DFT results

* Hf4C3O (space group Cmmm), Si substituting for C (site 1 of 2), 1 in 12: DFT-HSE06 density of states within about 0.4 eV of the Fermi level 0.190 states/eV per atom
* Hf2MnRh (space group Fm-3m), (110) surface, 11.2 Å film: DFT-PBEsol mean distance to the nearest neighbour 2.708 Å, distance between the film's outermost nuclei 9.061 Å, shortest distance between two atoms 2.638 Å
* orthorhombic Ba3Pb5 (space group Cmcm, orthorhombic), arsenic dopant on a lead site (11-fold site), 1 out of 20: MACE-MPA-0 (machine-learned potential) substitution energy -0.30 eV
* (010)-oriented monoclinic Sr5AgO6 surface (space group C2/m, monoclinic), 10.5 Å thin film: DFT-r2SCAN density of states within about 0.2 eV of the Fermi level 0.396 states/eV per atom